Calculated properties

When Nb2CrRuN2 (P4mm, No. 99) is calculated with OFR2, the N(E) within ~0.4 eV of EF is 0.736 states/eV per atom.
As measured, undoped AgInTe2 (chalcopyrite, I-42d) has a band gap of 0.96 eV. When Bi substituting for Te in silver indium telluride (I-42d, No. 122) (sublattice concentration 1/16) is calculated with HSE, the calculated largest energy gap near the Fermi level is 0.498 eV, the calculated E_gap (HOMO-LUMO) is 0.498 eV, the net spin magnetic moment per cell is 1 Bohr magnetons and the max. atomic spin moment ms is 0.332 Bohr magnetons.
When a sheet of orthorhombic CuGeO3 (Pmma) (1 layer) is calculated with rVV10+SOC (remark: not the ground state; doubtful: the run may have ended in a false, metastable or unconverged electronic or spin state), the WF is 6.47 eV.
We ran HSE on the neutral Ca vacancy in CaAgBi (Cmc2_1, No. 36) (24-atom simulation cell) and found that its calculated E_gap (HOMO-LUMO) is 0.000 eV.